DFT results

At the LAK on r²SCAN geometries level, an H atom (neighbours Zn at 1.72 Å (which has 3 O), In at 1.99 Å (5 O); nearest O at 2.83 and 2.83 Å) at an O vacancy holding one H (charge -1; as H on metal; the missing O was bonded to 2 In and 2 Zn; nearest metals Zn at 2.1 Å, In at 2.2 Å, In at 2.3 Å, Zn at 2.3 Å and Ga at 3.4 Å) in amorphous InGaZnO4 of low density (5.24 g/cm³) (remark: such values missed their lab check, which had only other elements; a learned potential made the glass; it may ionize in a larger cell; metals trap two of the electrons, and in HSE06 such forms are almost never as stable as charge +1) shows a quadrupole coupling C_Q of ²H of 0.056 MHz and a field-gradient asymmetry η of 0.16.